Task: estimate the a collision-limit estimate on CCSD(T)//PBE0-D3(BJ) result for the gas-phase reaction Si(tBu)Cl3 → SiCl3 + tBu (remark: not checked against measurements).
Answer: log10 of an upper bound on the high-pressure rate constant in s⁻¹ at 200 °C -19.4, log10 of an upper bound on the high-pressure rate constant in s⁻¹ at 300 °C -12.4 and log10 of an upper bound on the high-pressure rate constant in s⁻¹ at 400 °C -7.5

Task: estimate the rev-vdW-DF2 result for HfCp(NMe2)3 adsorbed on bare TiN(111), ending in Ti (coverage 0.68 per nm², reacted: split into HfC11H20N3 (on Ti) and 3 × H (on Ti), 3 Hf-C and 4 C-H bonds opened and 1 Hf-H bond formed) (remark: the same calculation in r2SCAN+rVV10 missed its lab check; other products may be lower).
Answer: reactive adsorption energy E_ads vs. gas-phase adsorbate (more negative = stronger binding) -9.47 eV

Q: What does transition-state theory on HSE06-D3(BJ)//r2SCAN+rVV10 give for the reaction O-H* + B2H6 → O-BH2* + BH3* + H2 (with further changes of bonds) on amorphous SiO₂ with 4.1 OH/nm² (cell footprint 1.45 nm², gas pressure set to 10 Pa) (remark: not checked against measurements; one patch of a glass that a learned potential made; other bonds change too; the slab has a lower form)?
A: The E_a for desorption of the gaseous product (Arrhenius, 250 °C) is 0.11 eV and the log10 of the desorption rate constant of the gaseous product in s⁻¹ at 250 °C is 11.3.

Task: estimate the PBE0-D3(BJ)/SMD//B3LYP-D4 result for neutral Y–O bond hydrolysis in Y(OH)₂(H₂O)–OY(OH)₂(H₂O) (Y₂O₃ cluster model) in water (extra explicit H2O: 3, medium: pure water, reaction: hydrolysis) (remark: this method missed its lab check; the change with temperature is unreliable; rough, as its top isn't a saddle; the metal has fewer neighbors than in many solids, so may react far more easily than its film; the metal may hold too few waters; ωB97M-V's barriers on metals are below measured ones; forms with a further bridge, which can be much lower, were left out).
Answer: log10 of the pseudo-first-order Eyring rate constant per bond in s⁻¹ at 80 °C in pure water 8.9 and log10 of the pseudo-first-order Eyring rate constant per bond in s⁻¹ at 160 °C in pure water 9.6

Task: estimate the DD-PBE0 on HSE06 geometries result for Sb on Si's site next to a vacancy of Si in diamond cubic Si (space group Fd-3m) (charge 0, spin 1/2, about Cs symmetry, nucleus: Sb with 3 Si at 2.57 to 2.59 Å, part of the defect, 3.58 Å from the atom with the most spin) (remark: the ground state is unsure).
Answer: ¹²¹Sb nuclear quadrupole coupling constant 177 MHz and net spin within the atom's Voronoi cell 0.022 electrons

Q: What does r²SCAN give for the 30° Shockley partial dislocation in indium(III) arsenide (space group F-43m, No. 216) (Burgers vector 1/6⟨112⟩, line along ⟨110⟩, glide plane (111), core structure: glide set, with its core atoms paired along the line, dipole array with cores 21 Å apart) (remark: not checked against measurements)?
A: The prelogarithmic energy factor is 0.094 eV/Å and the excess volume per unit length, mean of the As and In cores is 1.6 Å³/Å.

Task: estimate the scalar-relativistic LDA result for an isolated pair of neutral K and Hf atoms (lowest electronic state found, relative to the separate atoms) (remark: not checked against measurements).
Answer: interaction energy at a separation of 0.3 Å 7879.0 eV, interaction energy at a separation of 0.35 Å 5249.8 eV, interaction energy at a separation of 0.4 Å 3614.0 eV, interaction energy at a separation of 0.45 Å 2527.9 eV, interaction energy at a separation of 0.5 Å 1803.5 eV and interaction energy at a separation of 0.6 Å 985.8 eV

Q: What does RPBE//r2SCAN+rVV10 give for the reaction Al(iBu)3 → Al(iBu)2* + iBu* (Al(iBu)3 = triisobutylaluminium) on bare W(110) (1.48 nm² cell) (remark: r2SCAN+rVV10 missed its lab check on barriers)?
A: The E_a from the adsorbed state is -0.05 eV and the transition-state level, with the zero of energy at the separated reactants is -0.06 eV.